Computed values

Formula  System  Method  Remark  Smallest bond length d(O–H) [Å]  Maximum O–H bond length [Å]  O–Al bond length [Å]  H···acceptor distance of the hydrogen bond donated to O [Å]
hydroxylated α-Al2O3(0001), with 5.1 terminal OH and 5.1 bridging OH per nm²  surface O atom (bonded to 2 H and Al; donating an H bond to O; 0.3 Å below the adsorbate-free surface's top heavy atom) beside intact adsorbed MeOH, coverage 0.73 per nm²  r2SCAN+rVV10  a bond of the surface opens  0.97  1.03  1.92  1.58